{"compound": "MnFePd₃Ni₃", "space_group": "Amm2, no. 38", "method": "MACE-MPA-0 (machine-learned potential)", "remark": "without LO-TO splitting", "highest phonon wavenumber at q = 0 (without LO–TO splitting) [cm-1]": 235}
{"compound": "VFeCl₆", "system": "2D sheet", "method": "r2SCAN+rVV10", "electron work function [eV]": 6.43}
{"compound": "rutile MgF₂", "space_group": "P4₂/mnm, no. 136", "method": "r²SCAN", "mh* (harmonic average over directions) [m0]": 3.088}
{"compound": "Mn3Ge", "space_group": "P63/mmc", "method": "revTPSS", "theoretical bandgap energy [eV]": 0.00, "measured": "Mn3Ge (phase not stated): band gap 0 eV (a metal, no gap)"}
{"compound": "LaZn₂AlAs", "space_group": "P4/nmm, no. 129", "method": "PET-OMat-S (machine-learned potential)", "volume [Å3/atom]": 20.7}
{"compound": "Hf3ZrO8", "space_group": "P-42m", "method": "HSE06@PBE", "theoretical Eg^dir [eV]": 6.502}
{"compound": "Hf₂ZrTi₂N₅", "space_group": "Imm2, no. 44", "method": "vdW-DF-cx", "theoretical bandgap energy [eV]": 0.00}
{"compound": "MnGa₂S₄", "system": "2D sheet, strained +1.5% along both in-plane axes", "method": "PBE+rVV10L", "net magnetic moment μ [μB/atom]": 0.64}